{"formula": "FeCrO3", "sg": "R-3", "xc": "r2SCAN+U", "hole effective mass mh* in the (001) plane [m₀]": 4.0, "m*h,∥c [m₀]": 3.7}
{"formula": "Rh5Ir", "sg": "Cmmm", "xc": "r2SCAN", "rhodium 4d occupation number per atom": 8.1, "normalized first moment of the occupied Rh 4d projected density of states about EF [eV]": -3.21, "iridium 5d occupation number per atom": 7.8, "normalized first moment of the occupied Ir 5d projected density of states about EF [eV]": -3.68}
{"formula": "tetragonal Fr3RhF7", "sg": "P4/mbm, No. 127", "xc": "r2SCAN", "rhodium 4d occupation number per atom": 6.6, "barycentre of the filled part of the Rh 4d band referenced to the valence band edge Ev [eV]": -3.28, "fluorine 2p occupation number per atom": 5.6, "barycentre of the filled part of the F 2p band referenced to the valence band edge Ev [eV]": -3.14}
{"formula": "CsCaBi", "sg": "P4/nmm", "xc": "r2SCAN+rVV10", "cesium 5p occupation number per atom": 6.0, "barycentre of the filled part of the Cs 5p band referenced to the valence band edge Ev [eV]": -9.20, "bismuth 6s occupation number per atom": 1.8, "barycentre of the filled part of the Bi 6s band referenced to the valence band edge Ev [eV]": -9.13, "bismuth 6p occupation number per atom": 4.9, "barycentre of the filled part of the Bi 6p band referenced to the valence band edge Ev [eV]": -0.52}
{"formula": "hexagonal distrontium germanide (Sr2Ge)", "sg": "P6_3/mmc, No. 194", "xc": "r2SCAN", "orbital-resolved DOS at EF for Sr 4d (eV⁻¹ per Sr atom)": 0.046, "orbital-resolved DOS at EF for Ge 4s (eV⁻¹ per Ge atom)": 0.002, "orbital-resolved DOS at EF for Ge 4p (eV⁻¹ per Ge atom)": 0.017}
{"formula": "orthorhombic Ba6Si2Bi", "sg": "Immm, No. 71", "xc": "r2SCAN", "barium 5p occupation number per atom": 6.0, "normalized first moment of the occupied Ba 5p projected density of states about EF [eV]": -14.36, "silicon 3p occupation number per atom": 4.0, "normalized first moment of the occupied Si 3p projected density of states about EF [eV]": -1.42, "bismuth 6s occupation number per atom": 1.9, "normalized first moment of the occupied Bi 6s projected density of states about EF [eV]": -10.43}
{"formula": "cubic ZrCoPtZn", "sg": "F-43m, No. 216", "xc": "r2SCAN", "zinc 3d occupation number per atom": 10, "normalized first moment of the occupied Zn 3d projected density of states about EF [eV]": -7.16}
{"formula": "GaBrF", "sg": "P-1", "xc": "r2SCAN+rVV10", "intralayer electron effective mass [m₀]": 0.76, "electron DOS effective mass [m₀]": 1.8, "Nc at room temperature [cm⁻³]": 6.2e+19, "energy separation between the two lowest conduction bands [eV]": 1.53, "mh [m₀]": 2.3, "effective hole mass in the layer plane [m₀]": 1.7}